Calculated properties

hexagonal NiCo3 (space group P-6m2) / WC / near-Fermi-level density of states (DOS, window half-width ≈ 0.4 eV): 1.012 states/eV per atom / electron spin polarization in an energy window around E_F: -57.23 % / maximum site-projected spin moment: 1.668 μ_B
trigonal CrMo2VN4 (space group P3m1), Ta_V center, 1-in-4 replacement / HSE06 / near-Fermi-level density of states (DOS, window half-width ≈ 0.4 eV): 0.222 states/eV per atom / electron spin polarization in an energy window around E_F: -1.78 % / net spin magnetisation per cell: 5.798 μ_B / maximum site-projected spin moment: 2.290 μ_B
tetragonal Ti4BaO6 (space group P4/mmm) / SOGGA11 / near-Fermi-level density of states (DOS, window half-width ≈ 0.4 eV): 0.451 states/eV per atom
monoclinic CoTa2Si2 (space group C2/m), Mn_Co center, 1-in-6 replacement / HSE12s / near-Fermi-level density of states (DOS, window half-width ≈ 0.4 eV): 0.311 states/eV per atom
orthorhombic MoW2NbS8 (space group Pmm2) / PBEsol / near-Fermi-level density of states (DOS, window half-width ≈ 0.4 eV): 0.292 states/eV per atom
tetragonal ordered Ir3Sn0.25Ge0.75 (space group P-42m) / PBEsol / near-Fermi-level density of states (DOS, window half-width ≈ 0.4 eV): 0.656 states/eV per atom / formation energy referenced to the I4/mcm phases of Ir3Ge and Ir3Sn: 21.53 meV atom⁻¹
TiW2NbO8 (space group Pmm2), Sc substituting for W (site 2 of 2), 1 in 4 / HSE06 / near-Fermi-level density of states (DOS, window half-width ≈ 0.4 eV): 0.210 states/eV per atom
trigonal SnCuZr (space group P31m), Sn_Zr[0] center, 27-atom host supercell / r2SCAN / near-Fermi-level density of states (DOS, window half-width ≈ 0.4 eV): 0.421 states/eV per atom
monoclinic Au8Pd4Ca (space group C2/m), Au_i[0] center, 26-atom host supercell / PBEsol / near-Fermi-level density of states (DOS, window half-width ≈ 0.4 eV): 0.398 states/eV per atom
monoclinic ordered Zr1.5Ti1.5TaSi4 (space group Pm), v_Ti[0] center (site 3 of 3), 32-atom host supercell / HSE03 / near-Fermi-level density of states (DOS, window half-width ≈ 0.4 eV): 0.361 states/eV per atom
trigonal VB2 (space group P-3m1), Te_B center, 1-in-36 replacement / r2SCAN / near-Fermi-level density of states (DOS, window half-width ≈ 0.4 eV): 0.451 states/eV per atom
tetragonal RuLaGe (space group P4/nmm) / PBEsol / near-Fermi-level density of states (DOS, window half-width ≈ 0.4 eV): 0.711 states/eV per atom
cubic Sn4Co3Fe (space group Im-3m) / WC / near-Fermi-level density of states (DOS, window half-width ≈ 0.4 eV): 0.599 states/eV per atom / electron spin polarization in an energy window around E_F: -17.81 % / maximum site-projected spin moment: 1.426 μ_B / E_MCA (positive: easy axis, negative: easy plane): 0.000 meV atom⁻¹ / volumetric magnetocrystalline anisotropy K_mc (positive for easy axis, negative for easy plane): 0.000 MJ/m³ / orbital moment of the most magnetic element: 0.057 μ_B
monoclinic Mo3NbAs6 (space group Cm), v_Mo[0] center (next to 6 As, 3 Mo and 2 Nb), 30-atom host supercell / r²SCAN+D3(BJ)-ATM / near-Fermi-level density of states (DOS, window half-width ≈ 0.4 eV): 0.392 states/eV per atom
tetragonal Al2Co3Ni (space group P4/mmm) / HSE06 / near-Fermi-level density of states (DOS, window half-width ≈ 0.4 eV): 0.278 states/eV per atom / electron spin polarization in an energy window around E_F: -3.53 % / maximum site-projected spin moment: 1.803 μ_B
orthorhombic Al6Ni2CoRu3 (space group Amm2), Au_Ru center (next to 8 Al, 2 Co, 1 Ni and 3 Ru), 1-in-6 replacement / PBEsol / near-Fermi-level density of states (DOS, window half-width ≈ 0.4 eV): 0.391 states/eV per atom
tetragonal AlCo2Ti (space group P4/mmm), Nb_Ti center, 1-in-8 replacement / optPBE-vdW / near-Fermi-level density of states (DOS, window half-width ≈ 0.4 eV): 0.726 states/eV per atom / electron spin polarization in an energy window around E_F: 20.56 % / net spin magnetisation per cell: 7.424 μ_B / maximum site-projected spin moment: 0.546 μ_B
rhombohedral ZnCu2AuY4 (space group R-3m), Li_Au center, 1-in-4 replacement / PBEsol / near-Fermi-level density of states (DOS, window half-width ≈ 0.4 eV): 0.785 states/eV per atom
orthorhombic Co10HfLa (space group Pmmm), v_Co[0] center (site 3 of 5), 24-atom host supercell / r2SCAN / near-Fermi-level density of states (DOS, window half-width ≈ 0.4 eV): 0.870 states/eV per atom / electron spin polarization in an energy window around E_F: -59.95 % / net spin magnetisation per cell: 28.07 μ_B / maximum site-projected spin moment: 1.845 μ_B
rhombohedral AlLa3N (space group R-3m), O_N center, 1-in-7 replacement / HSE06 / near-Fermi-level density of states (DOS, window half-width ≈ 0.4 eV): 0.392 states/eV per atom
trigonal SnInSb (space group P3m1), Pb_In center, 1-in-9 replacement / r²SCAN+rVV10 (remark: doubtful) / near-Fermi-level density of states (DOS, window half-width ≈ 0.4 eV): 0.476 states/eV per atom
orthorhombic AlAu (space group Cmcm) / vdW-DF-C09 / near-Fermi-level density of states (DOS, window half-width ≈ 0.4 eV): 0.252 states/eV per atom
tetragonal ZnRh2Ta (space group I4/mmm), Ga_Zn center, 1-in-8 replacement / PBEsol / near-Fermi-level density of states (DOS, window half-width ≈ 0.4 eV): 0.338 states/eV per atom
rhombohedral NbTiC (space group R3m) / r2SCAN / near-Fermi-level density of states (DOS, window half-width ≈ 0.4 eV): 0.669 states/eV per atom